Calculated properties

Q: What does HSE06 give for osmium at the indium position in bixbyite In2O3 (charge +1, spin 1, on the In site with 6 O at a mean 2.18 Å, about Ci symmetry, nucleus: In with 6 O at 2.12 to 2.29 Å, 3.35 Å from the atom with the most spin, mean of 2 alike) (remark: the sign means little, as η is near 1)?
A: The quadrupolar coupling constant CQ of ¹¹⁵In is 131 MHz and the EFG asymmetry (Vxx − Vyy)/Vzz is 0.98.